Relaxed structures from a DFT study of C on As's site at the Ga core of the Frank partial of vacancy type in GaAs (F-43m)

They can include metastable forms and reference structures, such as a clean host or a free molecule. Learned potentials proposed many of the starting structures, and made any amorphous part.

The defect in the dipole's cell (As307CGa308, charge +1), relaxed in r2SCAN:
616
Lattice="21.3215 -21.2769 -1.8854 20.0624 21.2769 1.9412 0 0 16.0337" pbc="T T T"
Ga 26.287 -11.019 0.041
As 33.063 -7.434 0.038
Ga 7.865 -6.643 0.039
Ga 35.274 -6.252 0.048
As 7.915 -4.173 0.031
As 35.282 -3.728 0.04
Ga 10.278 -3.617 -0.029
Ga 3.355 -2.957 0.026
Ga 37.643 -2.849 0.046
As 3.501 -0.472 0.04
As 37.716 -0.354 0.035
As 19.111 -18.343 0.079
Ga 21.497 -17.578 0.088
As 21.586 -15.114 0.071
Ga 23.942 -14.33 0.063
Ga 16.948 -14.104 0.07
As 23.971 -11.864 0.059
As 17.001 -11.638 0.069
Ga 19.348 -10.947 0.069
Ga 12.431 -10.407 0.073
As 26.288 -8.556 0.056
As 19.38 -8.497 0.073
As 12.444 -7.951 0.089
Ga 21.703 -7.747 0.069
Ga 28.506 -7.518 0.054
Ga 14.814 -7.391 0.064
As 21.715 -5.302 0.077
As 28.447 -5.091 0.139
As 14.846 -4.959 0.07
Ga 24.012 -4.512 0.092
Ga 17.193 -4.326 0.082
Ga 30.557 -3.889 0.072
As 24.256 -2.09 0.124
As 17.257 -1.908 0.106
Ga 19.577 -1.175 0.089
Ga 12.706 -0.592 0.107
Ga 14.957 2.126 0.229
Ga 26.612 -1.324 0.556
As 12.602 1.741 0.881
Ga 9.468 7.585 1.792
As 7.36 6.192 1.944
As 14.09 7.671 1.931
As 9.527 10.046 1.887
Ga 11.679 11.348 1.919
Ga 27.459 -14.28 2.039
As 27.471 -11.775 2.05
Ga 29.676 -10.596 2.022
As 29.744 -8.13 2.047
As 4.506 -3.838 2.029
Ga 6.895 -3.167 2.033
Ga 34.063 -2.926 2.038
As 7.176 -0.652 2.026
As 34.074 -0.305 2.015
Ga 4.816 0.319 2.02
Ga 38.958 0.454 2.039
Ga 31.878 0.986 2.006
Ga 25.328 1.947 2.04
As 4.971 2.821 2.01
As 32.162 3.468 1.984
Ga 7.377 3.612 2.021
Ga 34.545 4.026 2.001
As 25.309 4.354 2.019
Ga 27.654 4.917 2.002
Ga 20.831 5.299 2.031
As 34.653 6.513 2
As 27.728 7.353 1.991
As 20.847 7.739 1.993
Ga 30.106 7.857 1.99
Ga 23.164 8.47 1.991
Ga 16.34 8.59 1.967
As 30.124 10.316 1.989
As 23.189 10.915 1.977
As 16.307 11.031 1.95
Ga 25.528 11.597 1.98
Ga 18.615 11.867 1.962
As 25.563 14.046 1.972
As 18.637 14.322 1.95
Ga 20.978 15.102 1.961
As 21.046 17.562 1.952
As 22.683 -18.407 2.097
Ga 17.941 -17.494 2.08
As 25.12 -15.143 2.069
As 18.064 -15.015 2.073
Ga 20.425 -14.276 2.076
As 20.48 -11.812 2.072
As 13.542 -11.347 2.065
Ga 22.816 -11.035 2.064
Ga 15.896 -10.724 2.073
As 22.843 -8.574 2.069
As 15.917 -8.272 2.079
Ga 25.151 -7.733 2.061
As 8.958 -7.571 2.05
Ga 18.266 -7.626 2.077
Ga 11.309 -6.965 2.064
Ga 31.88 -6.771 2.05
As 25.167 -5.28 2.079
As 18.289 -5.189 2.087
As 11.324 -4.48 2.074
Ga 20.604 -4.456 2.079
As 31.887 -4.252 2.064
Ga 13.734 -4.114 2.076
Ga 27.341 -4.092 2.133
As 20.7 -2.021 2.084
As 13.712 -1.718 2.087
Ga 23.018 -1.272 2.073
Ga 16.091 -1.071 2.096
As 23.012 1.165 2.058
As 16.259 1.321 2.106
Ga 18.528 2.093 2.075
As 18.54 4.523 2.052
Ga 13.992 5.274 2.136
C 27.474 -2.062 2.241
As 11.568 4.757 2.545
Ga 29.226 -1.765 3.265
As 12.747 1.503 3.397
As 10.847 6.898 3.668
Ga 26.406 -1.349 3.827
As 30.45 0.349 3.895
Ga 12.894 8.294 3.915
As 12.887 10.732 3.931
As 15.147 14.256 3.941
As 17.504 17.599 3.941
As 19.974 20.875 3.941
As 12.444 -7.944 4.044
Ga 28.478 -7.528 4.025
Ga 30.469 -3.748 4.011
As 35.28 -3.731 4.042
Ga 3.355 -2.961 4.025
As 3.505 -0.477 3.998
As 37.717 -0.356 4.039
Ga 1.166 0.396 3.99
Ga 35.37 0.509 4.008
As 26.388 1.057 4.029
Ga 15.043 2.119 4.041
As 8.557 2.617 4.05
As 35.622 3.039 4.007
Ga 3.752 3.655 3.995
As 28.733 4.074 4.012
As 21.919 4.444 4.042
Ga 31.116 4.458 3.999
Ga 24.228 5.177 4.041
As 31.206 6.92 3.995
Ga 33.571 7.467 4.007
As 24.275 7.61 3.997
As 17.44 7.782 3.991
Ga 26.616 8.263 3.976
Ga 19.738 8.584 3.999
As 26.643 10.7 3.978
As 19.75 11.033 3.974
Ga 29.017 11.244 3.991
Ga 15.133 11.78 3.954
Ga 22.077 11.792 3.978
As 22.121 14.249 3.968
Ga 24.474 14.965 3.978
Ga 17.468 15.13 3.952
Ga 19.874 18.398 3.952
As 19.109 -18.346 4.089
Ga 21.496 -17.584 4.1
As 21.581 -15.121 4.083
Ga 23.936 -14.34 4.076
Ga 16.934 -14.123 4.074
As 23.957 -11.875 4.069
As 16.992 -11.655 4.073
Ga 19.339 -10.961 4.076
Ga 26.268 -11.031 4.053
Ga 12.435 -10.401 4.054
As 26.269 -8.573 4.062
As 19.368 -8.511 4.079
Ga 21.691 -7.764 4.073
Ga 14.811 -7.375 4.088
As 33.067 -7.439 4.051
Ga 7.858 -6.639 4.055
Ga 35.276 -6.252 4.055
As 21.689 -5.323 4.084
As 28.447 -5.128 4.051
As 14.835 -4.937 4.103
Ga 23.984 -4.549 4.067
Ga 17.187 -4.325 4.091
As 7.901 -4.165 4.062
Ga 37.641 -2.851 4.055
As 24.106 -2.124 4.096
As 17.251 -1.906 4.084
Ga 19.569 -1.169 4.076
Ga 12.713 -0.784 4.146
As 19.569 1.262 4.105
Ga 21.873 2.007 4.054
As 15.17 4.514 4.096
Ga 17.435 5.349 4.054
Ga 10.269 -3.642 4.18
Ga 8.251 0.113 4.151
Ga 11.029 3.1 4.26
Ga 28.61 1.758 4.725
As 10.357 -1.224 4.822
Ga 9.553 7.344 5.791
As 9.589 9.899 5.838
Ga 31.88 0.776 5.919
As 7.347 6.155 5.905
As 13.994 7.539 5.947
Ga 11.675 11.33 5.933
As 27.484 -11.794 6.043
Ga 29.703 -10.638 5.958
As 29.743 -8.151 6
Ga 31.843 -6.727 6.021
As 31.822 -4.174 6.005
As 4.47 -3.853 6.038
Ga 34.058 -2.933 6.035
As 27.675 -1.955 6.048
As 34.122 -0.342 6.009
Ga 4.669 0.339 6.029
Ga 38.962 0.45 6.047
Ga 25.237 1.858 6.025
As 4.954 2.823 5.999
As 32.131 3.348 5.966
Ga 7.377 3.604 6.021
Ga 34.505 3.989 6.003
As 25.349 4.3 6.014
Ga 27.676 5.023 5.997
Ga 20.814 5.286 6.046
As 34.637 6.484 6.01
As 27.714 7.429 5.994
As 20.86 7.729 6
Ga 30.108 7.866 5.995
Ga 16.254 8.522 5.986
Ga 23.173 8.473 5.999
As 30.128 10.323 5.996
As 23.19 10.915 5.985
As 16.283 10.984 5.964
Ga 25.534 11.578 5.988
Ga 18.594 11.843 5.974
As 25.562 14.033 5.984
As 18.627 14.306 5.96
Ga 20.971 15.092 5.969
As 21.045 17.555 5.957
As 22.694 -18.406 6.108
Ga 17.932 -17.496 6.086
As 25.137 -15.145 6.077
As 18.055 -15.018 6.082
Ga 20.416 -14.283 6.083
Ga 27.492 -14.303 6.052
As 20.47 -11.821 6.081
As 13.53 -11.329 6.07
Ga 22.804 -11.05 6.074
Ga 15.893 -10.741 6.077
As 22.825 -8.594 6.078
As 15.916 -8.293 6.081
Ga 25.13 -7.766 6.068
As 8.971 -7.579 6.056
Ga 18.262 -7.635 6.085
Ga 11.357 -7.095 6.076
As 25.124 -5.322 6.075
As 18.28 -5.199 6.094
As 11.41 -4.667 6.088
Ga 20.595 -4.466 6.087
Ga 27.374 -4.372 6.088
Ga 13.746 -4.011 6.11
Ga 6.836 -3.168 6.064
As 20.662 -2.033 6.092
Ga 22.977 -1.266 6.085
Ga 16.211 -1.03 6.106
As 6.927 -0.637 6.086
As 22.944 1.158 6.065
As 16.06 1.373 6.148
Ga 18.395 2.107 6.093
As 18.511 4.534 6.079
Ga 13.899 5.087 6.084
As 13.86 -1.566 6.154
As 12.11 3.443 6.395
Ga 28.619 1.788 7.211
As 10.387 -1.187 7.351
As 10.701 6.878 7.848
Ga 29.47 -1.706 7.876
Ga 12.825 8.216 7.943
As 12.869 10.683 7.939
As 15.139 14.251 7.95
As 17.506 17.599 7.948
As 19.997 20.878 7.95
Ga 28.52 -7.608 8.037
As 33.043 -7.409 8.03
As 7.915 -4.174 8.048
As 35.269 -3.727 8.048
Ga 10.279 -3.618 7.988
Ga 3.355 -2.958 8.043
Ga 26.334 -1.253 7.997
As 37.705 -0.356 8.048
Ga 8.336 0.208 7.967
Ga 1.164 0.397 8.029
As 30.544 0.45 7.968
Ga 35.351 0.511 8.033
As 26.413 1.131 8.033
As 8.588 2.827 8.049
As 35.611 3.037 8.012
Ga 3.771 3.654 8.004
As 28.736 4.083 7.985
As 21.928 4.442 8.046
Ga 31.124 4.439 7.965
Ga 24.238 5.167 8.002
As 31.209 6.909 7.991
Ga 33.568 7.478 8.008
As 24.275 7.602 8.004
As 17.45 7.78 7.988
Ga 26.615 8.255 8.014
Ga 19.746 8.579 7.995
As 26.64 10.692 8
As 19.751 11.027 7.98
Ga 29.012 11.24 7.999
Ga 15.112 11.767 7.958
Ga 22.077 11.783 7.988
As 22.112 14.239 7.977
Ga 24.461 14.954 7.982
Ga 17.464 15.128 7.96
Ga 19.88 18.401 7.959
As 19.106 -18.345 8.092
Ga 21.494 -17.582 8.103
As 21.581 -15.12 8.087
Ga 23.938 -14.339 8.078
Ga 16.944 -14.11 8.086
As 23.964 -11.877 8.074
As 16.995 -11.644 8.086
Ga 19.342 -10.957 8.085
Ga 26.281 -11.04 8.054
Ga 12.431 -10.411 8.087
As 26.278 -8.584 8.064
As 19.369 -8.507 8.09
As 12.443 -7.954 8.105
Ga 21.692 -7.763 8.083
Ga 14.813 -7.394 8.081
Ga 7.865 -6.644 8.056
Ga 35.265 -6.248 8.061
As 21.694 -5.319 8.093
As 28.486 -5.204 8.071
As 14.844 -4.961 8.089
Ga 23.994 -4.553 8.081
Ga 17.192 -4.329 8.102
Ga 30.535 -3.877 8.064
Ga 37.634 -2.851 8.059
As 24.076 -2.121 8.103
As 17.251 -1.91 8.127
Ga 19.569 -1.176 8.11
Ga 12.71 -0.593 8.126
As 3.5 -0.472 8.056
As 19.571 1.255 8.07
Ga 21.87 2.008 8.069
As 15.114 4.528 8.129
Ga 17.393 5.349 8.09
Ga 14.961 2.122 8.249
Ga 10.728 4.369 8.167
As 12.605 1.74 8.9
Ga 9.466 7.588 9.805
As 14.091 7.67 9.946
As 9.521 10.053 9.895
Ga 11.668 11.364 9.924
Ga 29.678 -10.612 10.042
As 4.507 -3.838 10.045
Ga 6.895 -3.167 10.05
As 27.727 -1.954 10.045
As 7.176 -0.652 10.042
As 34.073 -0.307 10.035
Ga 4.815 0.319 10.036
Ga 31.872 0.967 9.989
Ga 25.306 1.943 10.04
As 4.971 2.821 10.026
As 32.153 3.455 9.995
Ga 7.377 3.612 10.037
Ga 34.538 4.019 10.016
As 25.309 4.35 10.036
Ga 27.657 4.905 10.011
As 7.359 6.193 9.96
As 34.648 6.507 10.015
As 27.729 7.344 10.003
As 20.851 7.735 10.013
Ga 30.108 7.85 9.997
Ga 23.17 8.457 10.012
Ga 16.34 8.59 9.983
As 30.124 10.311 10.002
As 23.192 10.906 9.995
As 16.306 11.031 9.968
Ga 25.53 11.594 9.995
Ga 18.614 11.866 9.98
As 25.563 14.043 9.988
As 18.637 14.321 9.968
Ga 20.978 15.101 9.978
As 21.046 17.561 9.97
As 22.682 -18.408 10.113
Ga 17.943 -17.493 10.096
As 25.118 -15.145 10.086
As 18.064 -15.014 10.09
Ga 20.425 -14.28 10.092
Ga 27.458 -14.284 10.057
As 20.476 -11.817 10.089
As 27.469 -11.781 10.067
As 13.546 -11.34 10.082
Ga 22.812 -11.048 10.081
Ga 15.9 -10.72 10.09
As 22.833 -8.591 10.085
As 15.919 -8.269 10.096
As 29.743 -8.149 10.063
Ga 25.141 -7.77 10.073
As 8.959 -7.572 10.066
Ga 18.268 -7.625 10.096
Ga 11.31 -6.965 10.081
Ga 31.871 -6.781 10.057
As 25.136 -5.32 10.085
As 18.292 -5.188 10.107
As 11.326 -4.479 10.091
Ga 20.609 -4.457 10.102
Ga 27.389 -4.38 10.076
As 31.875 -4.247 10.054
Ga 13.736 -4.113 10.095
Ga 34.061 -2.923 10.051
As 20.692 -2.021 10.112
As 13.718 -1.717 10.108
Ga 22.999 -1.253 10.113
Ga 16.1 -1.073 10.124
Ga 38.952 0.452 10.052
As 22.998 1.173 10.076
As 16.264 1.321 10.128
Ga 18.534 2.09 10.1
As 18.545 4.521 10.072
Ga 20.837 5.295 10.051
Ga 13.991 5.274 10.153
As 11.566 4.761 10.563
As 12.748 1.505 11.415
As 10.842 6.905 11.685
Ga 12.89 8.3 11.924
As 12.879 10.739 11.936
Ga 3.355 -2.961 12.04
Ga 29.503 -1.702 12.002
As 3.504 -0.476 12.014
Ga 1.164 0.396 12.006
As 30.538 0.484 12.008
Ga 35.373 0.516 12.03
As 35.623 3.046 12.025
Ga 3.75 3.653 12.011
As 28.745 4.111 12.039
Ga 31.131 4.479 12.008
As 31.213 6.936 12.009
Ga 33.58 7.476 12.022
As 24.282 7.594 12.021
As 17.44 7.782 12.008
Ga 26.618 8.262 11.99
Ga 19.74 8.584 12.016
As 26.644 10.699 11.993
As 19.75 11.032 11.99
Ga 29.019 11.242 12.005
Ga 15.128 11.782 11.968
Ga 22.079 11.79 11.994
As 22.121 14.247 11.984
As 15.14 14.258 11.954
Ga 24.474 14.964 11.994
Ga 17.463 15.131 11.967
As 17.499 17.599 11.954
Ga 19.871 18.398 11.967
As 19.97 20.875 11.956
As 19.111 -18.344 12.106
Ga 21.498 -17.584 12.117
As 21.582 -15.12 12.1
Ga 23.937 -14.34 12.094
Ga 16.951 -14.105 12.093
As 23.959 -11.875 12.088
As 17.003 -11.64 12.091
Ga 26.27 -11.033 12.074
Ga 19.349 -10.95 12.094
Ga 12.439 -10.395 12.072
As 26.271 -8.573 12.084
As 19.379 -8.5 12.097
As 12.447 -7.939 12.062
Ga 21.702 -7.755 12.092
Ga 28.497 -7.568 12.062
Ga 14.815 -7.371 12.107
As 33.065 -7.449 12.059
Ga 7.859 -6.639 12.071
Ga 35.273 -6.255 12.071
As 21.713 -5.31 12.104
As 28.479 -5.171 12.09
As 14.839 -4.933 12.122
Ga 24.017 -4.548 12.102
Ga 17.193 -4.322 12.113
As 7.901 -4.166 12.079
Ga 30.548 -3.885 12.065
As 35.277 -3.73 12.056
Ga 37.64 -2.85 12.071
As 24.127 -2.114 12.116
As 17.268 -1.904 12.113
Ga 19.593 -1.171 12.12
Ga 26.386 -1.216 12.068
As 37.718 -0.355 12.056
As 26.405 1.158 12.065
As 19.579 1.26 12.131
Ga 21.883 2.008 12.089
Ga 15.044 2.12 12.06
As 8.556 2.618 12.067
As 21.926 4.442 12.066
As 15.171 4.516 12.113
Ga 24.242 5.155 12.076
Ga 17.436 5.35 12.071
Ga 10.269 -3.642 12.197
Ga 12.712 -0.782 12.163
Ga 8.25 0.114 12.167
Ga 11.028 3.101 12.275
As 10.356 -1.223 12.837
Ga 28.627 1.819 12.8
Ga 9.552 7.348 13.814
As 7.347 6.157 13.925
As 9.583 9.904 13.869
Ga 11.675 11.324 13.945
Ga 29.7 -10.628 13.998
As 34.139 -0.328 14.038
Ga 4.668 0.34 14.045
Ga 31.97 0.914 13.978
As 4.954 2.824 14.016
As 32.171 3.438 14.001
Ga 7.377 3.605 14.039
Ga 34.544 4.029 14.027
Ga 27.68 5.047 14.027
As 34.656 6.515 14.03
As 27.714 7.447 14.015
As 13.99 7.544 13.959
As 20.861 7.73 14.017
Ga 30.111 7.875 14.013
Ga 16.251 8.524 14
Ga 23.175 8.472 14.015
As 30.132 10.331 14.013
As 23.191 10.914 14
As 16.28 10.986 13.977
Ga 25.535 11.579 14.004
Ga 18.592 11.845 13.989
As 25.563 14.033 14
As 18.626 14.307 13.974
Ga 20.97 15.093 13.983
As 21.043 17.556 13.972
As 22.695 -18.405 14.126
Ga 17.942 -17.49 14.106
As 25.138 -15.143 14.096
As 18.063 -15.01 14.1
Ga 20.423 -14.275 14.102
Ga 27.493 -14.3 14.072
As 20.478 -11.811 14.099
As 27.485 -11.788 14.067
As 13.537 -11.317 14.089
Ga 22.812 -11.037 14.093
Ga 15.901 -10.73 14.096
As 22.839 -8.579 14.097
As 15.924 -8.284 14.099
As 29.738 -8.139 14.062
Ga 25.143 -7.743 14.091
As 8.972 -7.577 14.073
Ga 18.271 -7.626 14.103
Ga 11.358 -7.093 14.094
Ga 31.874 -6.782 14.059
As 25.152 -5.293 14.114
As 18.295 -5.19 14.112
As 11.411 -4.665 14.104
Ga 20.612 -4.456 14.11
Ga 27.413 -4.348 14.111
As 31.88 -4.259 14.07
Ga 13.746 -4.008 14.127
As 4.47 -3.853 14.054
Ga 6.836 -3.168 14.08
Ga 34.072 -2.942 14.062
As 20.723 -2.026 14.13
As 27.73 -1.912 14.13
Ga 16.211 -1.028 14.124
As 6.926 -0.637 14.102
Ga 38.966 0.452 14.064
As 22.965 1.155 14.098
Ga 25.264 1.832 14.115
Ga 18.398 2.109 14.113
As 25.365 4.285 14.066
As 18.512 4.536 14.096
Ga 13.896 5.091 14.098
Ga 20.815 5.287 14.067
As 13.861 -1.564 14.172
Ga 23.063 -1.268 14.161
As 16.062 1.375 14.166
As 12.109 3.446 14.41
Ga 28.616 1.821 15.276
As 10.385 -1.187 15.366
Ga 29.72 -1.673 15.669
As 10.703 6.876 15.867
Ga 8.335 0.208 15.983
Ga 1.166 0.398 16.046
As 30.586 0.533 15.979
As 35.624 3.046 16.034
Ga 3.772 3.656 16.021
As 28.746 4.117 16.011
Ga 31.134 4.476 16.004
Ga 24.236 5.176 16.029
As 31.214 6.936 16.015
Ga 33.576 7.493 16.029
As 24.274 7.609 16.023
As 17.447 7.783 16.002
Ga 12.826 8.216 15.959
Ga 26.614 8.264 16.037
Ga 19.744 8.582 16.009
As 12.87 10.683 15.955
As 26.64 10.699 16.019
As 19.749 11.03 15.995
Ga 29.013 11.243 16.017
Ga 15.111 11.766 15.974
Ga 22.076 11.787 16.002
As 22.111 14.242 15.991
As 15.14 14.25 15.965
Ga 24.461 14.954 15.998
Ga 17.464 15.129 15.976
As 17.506 17.6 15.964
Ga 19.881 18.401 15.975
As 19.999 20.879 15.966
Ga 35.368 0.517 16.057
As 26.463 1.051 16.117
As 19.577 1.256 16.086
Ga 21.878 2.006 16.098
As 8.587 2.826 16.066
As 21.929 4.442 16.065
As 15.111 4.532 16.143
Ga 17.39 5.353 16.105
Ga 10.728 4.367 16.185
